Crystal	Space group	Method	Result
K2PtO4	I4/mmm, tetragonal	r²SCAN	ρ 4.16 g/cm3; decomposition energy ΔE_d (compound minus competing phases) 221 meV/atom; atomisation energy per atom 3.56 eV per atom
XeBr2	I4/mmm, tetragonal	r²SCAN+rVV10	magnetization M 0.00 Bohr magnetons per atom
Y2ZrGeSe6	Pnnm, orthorhombic	r²SCAN+rVV10	atomic volume 23.8 Å^3/atom
GeMoO4	Amm2	r²SCAN	ρ 5.60 g/cm3; decomposition energy ΔE_d (compound minus competing phases) 169 meV/atom; atomisation energy per atom 5.27 eV per atom